First-principles data

Q: What does DFT-HSE06 give for Ca2Mg2SiGe (No. 8)?
A: The formation energy is -0.54 eV/atom.

Q: What does SevenNet-0 (machine-learned potential) give for Eu4GeSTe4 (No. 107)?
A: The lowest optical-branch frequency at the BZ center (negative for an imaginary mode) is -81.27 1/cm.